Simulation summary

Bi6MnSe10 (R-3m) / r²SCAN+rVV10 / theoretical minimum direct energy gap: 0.70 eV
monoclinic Ir₃Te₂Se₄ (C2/m) / r²SCAN / electric field gradient (EFG) V_zz at tellurium nuclei: 24.4 ×10²¹ V/m² / (V_xx − V_yy)/V_zz at the Te site: 0.22
monoclinic HgGeSe (P2₁/m) / r²SCAN+rVV10 / g(E_F): 0.092 per eV per atom
NH4NiPO4·6H2O (Pmn21) / r²SCAN+U+rVV10 / electric field gradient (EFG) V_zz at nitrogen nuclei: -0.63 ×10²¹ V/m² / (V_xx − V_yy)/V_zz at the N site: 0.84 / N NQCC (absolute value): 0.310 MHz / position of the highest-frequency peak in the nitrogen NQR spectrum: 0.298 MHz / electric field gradient (EFG) V_zz at nickel nuclei: 2.55 ×10²¹ V/m² / (V_xx − V_yy)/V_zz at the Ni site: 0.09